{"compound": "Pb2Sn2S3Se", "space_group": "R3m", "system": "+5.4% shear strain between [0001] and [1-100]", "method": "PET-MAD-S 1.6 (machine-learned potential)", "total energy per atom referenced to zero strain [meV per atom]": 8.130, "stress in shear [GPa]": 1.803}
{"compound": "Ca4ZnO5", "space_group": "I4/mmm, tetragonal", "system": "+1.6% uniaxial strain along [001], other dimensions held", "method": "PET-OMat-S (machine-learned potential)", "total energy per atom referenced to zero strain [meV per atom]": 2.036, "σ_uniaxial (tensile > 0) [GPa]": 2.927}
{"compound": "cubic diamond (carbon)", "system": "+2% biaxial strain in the (110) plane", "method": "PBEsol+D3(BJ)", "total energy per atom referenced to zero strain [meV per atom]": 16.15, "mean in-plane normal stress in the tension-positive convention [GPa]": 23.51}
{"compound": "Ruddlesden-Popper distrontium stannate", "space_group": "I4/mmm, tetragonal", "system": "-1.5% biaxial strain in the (001) plane", "method": "PET-MAD-S 1.6 (machine-learned potential)", "total energy per atom referenced to zero strain [meV per atom]": 5.136, "mean in-plane normal stress in the tension-positive convention [GPa]": -3.844}
{"compound": "Ag5Pb2O6", "space_group": "P-31m, trigonal", "system": "-1.5% biaxial strain in the (11-20) plane", "method": "PET-OMat-S (machine-learned potential)", "total energy per atom referenced to zero strain [meV per atom]": 2.893, "mean in-plane normal stress in the tension-positive convention [GPa]": -1.945}
{"compound": "SiGe", "space_group": "R3m", "system": "+2.4% biaxial strain in the (0001) plane, other dimensions held", "method": "Tersoff (force field)", "total energy per atom referenced to zero strain [meV per atom]": 15.82, "mean in-plane normal stress in the tension-positive convention [GPa]": 4.718}
{"compound": "Cd4MnS5", "space_group": "R3m, rhombohedral", "system": "-3% biaxial strain in the (0001) plane", "method": "PET-OMat-S (machine-learned potential)", "total energy per atom referenced to zero strain [meV per atom]": 13.60, "mean in-plane normal stress in the tension-positive convention [GPa]": -2.902}
{"compound": "MgAl", "space_group": "P2/m, monoclinic", "system": "+1% uniaxial strain along [001]", "method": "PBEsol", "remark": "doubtful", "total energy per atom referenced to zero strain [meV per atom]": 0.244}
{"compound": "Ge5Si", "space_group": "P3m1, trigonal", "system": "+1.5% biaxial strain in the (11-20) plane", "method": "PBEsol", "total energy per atom referenced to zero strain [meV per atom]": 5.100, "mean in-plane normal stress in the tension-positive convention [GPa]": 2.363}
{"compound": "Zn3InGaO6", "space_group": "R3m, rhombohedral", "system": "+1.2% biaxial strain in the (0001) plane", "method": "MACE-MPA-0+D3(BJ) (machine-learned potential)", "total energy per atom referenced to zero strain [meV per atom]": 2.528, "mean in-plane normal stress in the tension-positive convention [GPa]": 2.734}
{"compound": "chalcopyrite AISe", "system": "+2% biaxial strain in the (001) plane, other dimensions held", "method": "LDA", "total energy per atom referenced to zero strain [meV per atom]": 8.002, "mean in-plane normal stress in the tension-positive convention [GPa]": 2.295}
{"compound": "InGa4As5", "space_group": "R3m", "system": "+1.6% uniaxial strain along [1-100]", "method": "PBE", "total energy per atom referenced to zero strain [meV per atom]": 1.688, "σ_uniaxial (tensile > 0) [GPa]": 1.442}
{"compound": "ordered In0.8Ga0.2As0.4Sb0.6", "space_group": "Cm, monoclinic", "system": "+1.5% biaxial strain in the (100) plane", "method": "PBEsol", "total energy per atom referenced to zero strain [meV per atom]": 3.765, "mean in-plane normal stress in the tension-positive convention [GPa]": 1.291}
{"compound": "omeiite (OsAs2)", "system": "+1.5% biaxial strain in the (010) plane, other dimensions held", "method": "MACE-MPA-0 (machine-learned potential)", "total energy per atom referenced to zero strain [meV per atom]": 10.36, "mean in-plane normal stress in the tension-positive convention [GPa]": 6.224}
{"compound": "CaB2SnO6", "space_group": "R-3, rhombohedral", "system": "-1.5% biaxial strain in the (10-10) plane", "method": "CHGNet 0.3.0 (machine-learned potential)", "total energy per atom referenced to zero strain [meV per atom]": 2.507, "mean in-plane normal stress in the tension-positive convention [GPa]": -2.373}
{"compound": "α′-digallium trisulfide", "space_group": "Cc, monoclinic", "system": "+4.5% shear strain between [100] and [010]", "method": "PBE", "total energy per atom referenced to zero strain [meV per atom]": 2.838, "stress in shear [GPa]": 0.877}
{"compound": "CdZnV2O7", "space_group": "C2, monoclinic", "system": "+2.25% biaxial strain in the (001) plane", "method": "LDA", "total energy per atom referenced to zero strain [meV per atom]": 3.243, "mean in-plane normal stress in the tension-positive convention [GPa]": 2.099}
{"compound": "ordered Mg0.5Zn0.5O", "space_group": "R3m, rhombohedral", "system": "+2.4% biaxial strain in the (0001) plane, other dimensions held", "method": "RPBE", "total energy per atom referenced to zero strain [meV per atom]": 11.53, "mean in-plane normal stress in the tension-positive convention [GPa]": 5.964}
{"compound": "Zr2CrB2", "space_group": "P4/mbm, tetragonal", "system": "+1% biaxial strain in the (001) plane", "method": "PET-OMat-S (machine-learned potential)", "remark": "not the ground state", "total energy per atom referenced to zero strain [meV per atom]": 2.716, "mean in-plane normal stress in the tension-positive convention [GPa]": 3.247}
{"compound": "silicon(IV) oxide", "space_group": "P6222, hexagonal", "system": "+3% shear strain between [11-20] and [1-100]", "method": "PBE", "total energy per atom referenced to zero strain [meV per atom]": 2.189, "stress in shear [GPa]": 1.663}
{"compound": "wurtzite ZnSe", "space_group": "P63mc", "system": "+3% biaxial strain in the (0001) plane, other dimensions held", "method": "PET-MAD-S 1.6 (machine-learned potential)", "total energy per atom referenced to zero strain [meV per atom]": 17.23, "mean in-plane normal stress in the tension-positive convention [GPa]": 3.798}
{"compound": "SnGeC14", "space_group": "P-4m2", "system": "+1% biaxial strain in the (001) plane", "method": "r2SCAN", "total energy per atom referenced to zero strain [meV per atom]": 3.101, "mean in-plane normal stress in the tension-positive convention [GPa]": 6.572}
{"compound": "2H-gallium(III) antimonide", "system": "+3.6% biaxial strain in the (0001) plane, other dimensions held", "method": "PBE", "total energy per atom referenced to zero strain [meV per atom]": 23.98, "mean in-plane normal stress in the tension-positive convention [GPa]": 3.288}
{"compound": "A15 Zr3Au", "system": "-2% biaxial strain in the (110) plane", "method": "PET-OMat-S (machine-learned potential)", "total energy per atom referenced to zero strain [meV per atom]": 10.30, "mean in-plane normal stress in the tension-positive convention [GPa]": -3.993}
{"compound": "ordered Ge1.5Si1.5N4", "space_group": "R3, rhombohedral", "system": "-3% biaxial strain in the (0001) plane", "method": "MACE-MPA-0+D3(BJ) (machine-learned potential)", "total energy per atom referenced to zero strain [meV per atom]": 30.02, "mean in-plane normal stress in the tension-positive convention [GPa]": -15.57}
{"compound": "ScMg2Se3F", "space_group": "P-6m2, hexagonal", "system": "+3% biaxial strain in the (0001) plane", "method": "PBE", "total energy per atom referenced to zero strain [meV per atom]": 16.29, "mean in-plane normal stress in the tension-positive convention [GPa]": 4.508}
{"compound": "alpha-quartz-type GaAsO4", "space_group": "P3121", "system": "-2.4% uniaxial strain along [11-20]", "method": "PBEsol", "total energy per atom referenced to zero strain [meV per atom]": 1.161, "σ_uniaxial (tensile > 0) [GPa]": -0.878}
{"compound": "La5AgPb3", "space_group": "P63/mcm", "system": "+2.4% biaxial strain in the (10-10) plane, other dimensions held", "method": "PBE", "total energy per atom referenced to zero strain [meV per atom]": 10.76, "mean in-plane normal stress in the tension-positive convention [GPa]": 2.129}
{"compound": "Ga3V3N8", "space_group": "P-6, hexagonal", "system": "-0.8% uniaxial strain along [11-20]", "method": "MACE-MPA-0 (machine-learned potential)", "total energy per atom referenced to zero strain [meV per atom]": 0.137, "σ_uniaxial (tensile > 0) [GPa]": -0.417}
{"compound": "rock-salt magnesium monosulfide", "system": "-0.5% uniaxial strain along [001]", "method": "SevenNet-l3i5 (machine-learned potential)", "total energy per atom referenced to zero strain [meV per atom]": 0.138, "σ_uniaxial (tensile > 0) [GPa]": -0.494}
{"compound": "α-LiH2N", "space_group": "I-4", "system": "-3% biaxial strain in the (110) plane", "method": "PET-MAD-S 1.6 (machine-learned potential)", "total energy per atom referenced to zero strain [meV per atom]": 3.092, "mean in-plane normal stress in the tension-positive convention [GPa]": -2.208}
{"compound": "InGaO3", "space_group": "R3c, rhombohedral", "system": "+3% biaxial strain in the (11-20) plane, other dimensions held", "method": "PW91", "total energy per atom referenced to zero strain [meV per atom]": 19.41, "mean in-plane normal stress in the tension-positive convention [GPa]": 8.174}